{"formula": "trigonal BaBe2CdH8", "sg": "P-3m1", "xc": "r2SCAN + spin-orbit coupling", "valence spin splitting [meV]": 0.00, "valence spin splitting coefficient α [eV Å]": 0.00, "conduction spin splitting [meV]": 0.00, "conduction spin splitting coefficient α [eV Å]": 0.00}
{"formula": "monoclinic ScSbSe3", "sg": "P21/m", "xc": "r2SCAN+rVV10", "field gradient Vzz (Sc) [×10²¹ V/m²]": 0.93, "field gradient's asymmetry (Sc)": 0.17, "quadrupole coupling size (Sc) [MHz]": 4.93, "highest NQR line (Sc) [MHz]": 1.05, "field gradient Vzz (Sb) [×10²¹ V/m²]": -8.56, "field gradient's asymmetry (Sb)": 0.04}
{"formula": "monoclinic C7H6O2", "sg": "P21/c", "xc": "r2SCAN+rVV10", "nearest neighbours (H–O) [Å]": 1.00, "nearest neighbours (C–H) [Å]": 1.08, "nearest neighbours (C–O) [Å]": 1.24, "nearest neighbours (C–C) [Å]": 1.38}
{"formula": "La2PdGe3", "sg": "Fmmm", "xc": "DFT (r2SCAN)", "mean Bader charge (La) [e]": 1.55, "mean Bader charge (Pd) [e]": -0.93, "mean Bader charge (Ge) [e]": -0.72}